Computed values

Calculations on Sr2CaTl2As4 [C2/m] with r2SCAN meta-GGA yield an energy of formation of -0.81 eV/atom. Calculations on Ta2Ti2BiSb [I4mm] with HSE06 hybrid DFT (remark: doubtful: it includes the strain energy of another functional's geometry) yield an energy of formation of -0.06 eV/atom.